## Ga1 In1 S3 in R32
DFT (PBEsol) results
elastic modulus C$_{13}$: 54.07 GPa
elastic modulus C$_{33}$: 131.4 GPa
elastic modulus C$_{44}$: 20.63 GPa
Poisson's ratio (Voigt–Reuss–Hill average): 0.356
polycrystalline P-wave velocity: 5.134 km s⁻¹
transverse wave speed c$_{T}$ in a polycrystalline solid: 2.428 km s⁻¹

## Ta2WMoSi8 in Cmm2
PET-OMat-S (machine-learned potential) results
incompressibility: 191 GPa